PBE0-D3(BJ)//ωB97X-D3(BJ) run on SnCl₂(NC₄H₈) + Cl⁺ + 2e⁻ channel in the electron ionization of gas-phase SnCl₃(NC₄H₈), ligand: pyrrolidino (remark: not checked against measurements) finished: thermochemical threshold energy at 0 K = 16.04 eV
PBEsol on HSE06 geometries run on wurtzite GaN (P63mc), interstitial Fe, charge +3, spin 5/2, about C3v symmetry, nucleus: Fe with 3 N at 1.94 Å and 6 Ga at 2.43 to 2.54 Å, part of the defect and with the most spin (remark: transition-metal guests' couplings missed their lab check; the orbital term is left out, and may be large) finished: isotropic ⁵⁷Fe hyperfine coupling a = -9.99 MHz, axial ⁵⁷Fe hyperfine coupling b (A∥ = a + 2b) = -0.63 MHz
r2SCAN run on a-InGaZnO (In:Ga:Zn = 4:1:1), In atom (bonded to 6 O at 2.07 to 2.43 Å), pristine structure from quench run 1 (remark: such values missed their lab check, which had only other elements; a learned potential made the glass) finished: quadrupole coupling C_Q of ¹¹⁵In = 258 MHz, field-gradient asymmetry η = 0.88
r2SCAN+rVV10 run on hydrogenated amorphous carbon (a-C:H) with 36% H (modelled as C96H54), one CO molecule, at one cell's bottleneck, in a ring of 17 C atoms, centred 1.63 Å from the nearest atom of the undisturbed glass, closest contact O to H 2.03 Å, at the transition state (remark: the glass is a bond-switching model; for the intact gas, which may also react with the glass) finished: harmonic wavenumber of the guest with the glass held still (highest mode) = 2050 cm-1, harmonic wavenumber of the guest with the glass held still (2nd highest mode) = 350 cm-1, harmonic wavenumber of the guest with the glass held still (3rd highest mode) = 270 cm-1, harmonic wavenumber of the guest with the glass held still (4th highest mode) = 250 cm-1, harmonic wavenumber of the guest with the glass held still (5th highest mode) = 240 cm-1